Simulation summary

PET-MAD-S 1.6 (machine-learned potential) predicts that Hf3 P1 [No. 63] has a formation energy of -0.86 eV per atom. HSE predicts that Hf4GaSi [I422] has a formation energy of -0.63 eV per atom. LDA predicts that As4 K7 Nb1 [No. 31] (remark: doubtful: it includes the strain energy of another functional's geometry) has a formation energy of -0.56 eV per atom. HSE gives La1 P1 Te1 [No. 62] (remark: doubtful: it includes the strain energy of another functional's geometry) a formation energy of -1.40 eV per atom. HSE gives AuGeP2 [I-42d] (remark: doubtful: it includes the strain energy of another functional's geometry) a formation energy of 0.04 eV per atom. LDA gives Ag5 Cu1 Ni1 Zn1 [No. 47] (remark: doubtful: it includes the strain energy of another functional's geometry) a formation energy of 0.12 eV per atom. PET-OMat-S (machine-learned potential) predicts that Co2 Ni3 Pt1 Si6 [No. 6] has a formation energy of -0.47 eV per atom. GGA-PBEsol gives indium(III) sulfide [No. 9] a formation energy of -0.56 eV per atom. As measured, In2S3 (I41/amd) has a formation enthalpy of -355.8 kJ/mol (298 K). optPBE-vdW predicts that ordered Mg0.2Cd0.4Hg0.4O [No. 12] has a formation energy of -1.13 eV per atom. MACE-MPA-0 (machine-learned potential) gives O6 Pb1 Sn2 Sr1 [No. 121] a formation energy of -1.96 eV per atom. PET-OMat-S (machine-learned potential) predicts that ordered Nb2Co3Si0.5Ge0.5 [No. 187] has a formation energy of -0.40 eV per atom. r²SCAN predicts that Zr6BSb2 [P-62m] has a formation energy of -0.70 eV per atom.